Computed values

BaIn2O4 (space group P21/m), In vacancy, site 2e at 0.84 0.25 0.89 by HSE06 → (2+/+) level relative to the valence band maximum 0.53 eV, (2+/+) level's depth below the conduction band minimum 3.17 eV, (+/0) level relative to the valence band maximum 0.84 eV, (+/0) level's depth below the conduction band minimum 2.86 eV
BaCa2IrO5 (space group Immm), 193Ir Mössbauer spectrum by r2SCAN → quadrupole splitting (QS) at the Ir site 2.10 mm/s, V_zz(Ir) 13.6 ×10²¹ V/m², EFG asymmetry parameter η at the Ir site 0.13
Sc4C3(110) (I-43d) on GeSe(100) (Pnma) by r2SCAN+rVV10 → interface dipole potential -0.19 eV
melt-quenched amorphous Mg14.29Al28.57O57.14, silver interstitial defect by HSE06 (remark: this method failed its lab check; a learned potential made the glass; the carrier often lies away from the defect) → σ[ε(+3/+2)] over sites, level referenced to the VBM 0.46 eV, σ[ε(+3/+1)] over sites, level referenced to the VBM 0.15 eV
YFe3Al9 (space group C2/m) by r2SCAN+SOC → magnetic anisotropy energy density 0.0071 MJ/m³, anisotropy energy E_ani 0.0029 meV per magnetic atom
Y4IrCl5 (space group C2/m), 193Ir Mössbauer spectrum by r2SCAN+rVV10 → quadrupole splitting (QS) at the Ir site 4.84 mm/s, V_zz(Ir) 31.2 ×10²¹ V/m², EFG asymmetry parameter η at the Ir site 0.17
ilmenite-type magnesium titanate, oxygen interstitial by r2SCAN with HSE06 band edges (remark: further charges may be stable) → (4+/3+) level relative to the valence band maximum 0.17 eV
poitevinite (CuSO4·H2O), at 300 kelvin by r2SCAN → intragranular κ_lat along the a axis (grain size 100 nm) 3.2 W/(m·K)
Hf2MnIr (space group P4/mmm), 193Ir Mössbauer spectrum by r2SCAN → quadrupole splitting (QS) at the Ir site -3.04 mm/s, V_zz(Ir) -19.7 ×10²¹ V/m², EFG asymmetry parameter η at the Ir site 0.00
Tc2O3Br4 (space group C2/m) by r2SCAN → antiferromagnetic transition temperature 178 K, Θ_CW -31 K
CaCuRhO4 (space group C2/c) by r2SCAN+U → Cu 3d electron count per atom (filled states) 9.3, Cu 3d-band center vs. E_F (occupied states) -3.96 eV, Rh 4d electron count per atom (filled states) 7.0, Rh 4d-band center vs. E_F (occupied states) -3.24 eV, O 2p electron count per atom (filled states) 5.0, O 2p-band center vs. E_F (occupied states) -3.58 eV
AuSn2As3 (space group Cc) by r2SCAN+rVV10 → V_zz(Au) 9.97 ×10²¹ V/m², EFG asymmetry parameter η at the Au site 0.77, magnitude of the Au quadrupole coupling constant 132 MHz, maximum gold nuclear quadrupole resonance (NQR) frequency 72.2 MHz
SrV2O6 (strontium metavanadate) (space group C2/m), oxygen vacancy defect, crystallographic site 4i, (x, y, z) = (0.02, 0, 0.68) by r2SCAN with HSE06 band edges (remark: further charges may be stable; The perfect crystal gains by a distortion that a defect or a carrier set off in another calculation, so it is probably unstable at 0 K, and these numbers are for the undistorted form) → N_unpaired (q = 0) 2
NbV2Au2 (space group I4/mmm), 197Au Mössbauer spectrum by r2SCAN → quadrupole splitting (QS) at the Au site -1.12 mm/s, V_zz(Au) -10.6 ×10²¹ V/m², EFG asymmetry parameter η at the Au site 0.07
Fe5Pd6Au (space group Immm), 197Au Mössbauer spectrum by r2SCAN → quadrupole splitting (QS) at the Au site 0.67 mm/s, V_zz(Au) 5.79 ×10²¹ V/m², EFG asymmetry parameter η at the Au site 0.77
Na2AgHgF8 (space group P-1) by r2SCAN → V_zz(Hg) 20.2 ×10²¹ V/m², EFG asymmetry parameter η at the Hg site 0.51, magnitude of the Hg quadrupole coupling constant 189 MHz, maximum mercury nuclear quadrupole resonance (NQR) frequency 98.6 MHz
HgCd2O3 (space group R-3m), fluorine dopant on an oxygen site, 3b position, fractional coordinates 0, 0, 0.5, equilibrated with the material's decomposition products by r2SCAN with HSE06 band edges (remark: further charges may be stable) → defect formation energy ΔH_D,q (q = 0, E_F = E_V) -0.01 eV
ilmenite-type TiSnO3 (space group R-3), interstitial H by DD-RSH-CAM → (+/0) level's depth below the conduction band minimum 0.87 eV, (0/-) level's depth below the conduction band minimum 0.50 eV
cotunnite hafnia, tantalum dopant on a hafnium site by r2SCAN with HSE06 band edges (remark: further charges may be stable) → (+/0) level relative to the valence band maximum 4.22 eV, (+/0) level's depth below the conduction band minimum 0.75 eV
Fe2(HPO3)3 (iron(III) phosphite) (space group P6_3/m), at 600 kelvin by r2SCAN+U → median τ of heat-carrying phonons along the κ_max direction 3.5 ps
FrBiHgTe3 (space group Cmcm) by r2SCAN+rVV10 → V_zz(Hg) -12.7 ×10²¹ V/m², EFG asymmetry parameter η at the Hg site 0.62, magnitude of the Hg quadrupole coupling constant 118 MHz, maximum mercury nuclear quadrupole resonance (NQR) frequency 62.9 MHz
Mg2GaSbN4 (space group Pmn21), Fe on Mg's site, in equilibrium with the phases into which the crystal would decompose by r2SCAN with HSE06 band edges → defect formation energy ΔH_D,q (q = +3, E_F = E_V) -0.69 eV, defect formation energy ΔH_D,q (q = +2, E_F = E_V) -1.03 eV, defect formation energy ΔH_D,q (q = +1, E_F = E_V) -0.88 eV
WTeSe on BiTeI by r2SCAN+rVV10 with HSE06 band edges (remark: unreliable, as it has next to no gap; this method failed a lab check: barrier for holes) → valence band lineup (BiTeI measured from WTeSe) -0.860 eV
Sb(0001) on Ta2C(01−11) (anti-CdI2 structure) by r2SCAN+rVV10 → min(W_sep, 2γ_metal) 0.47 J/m²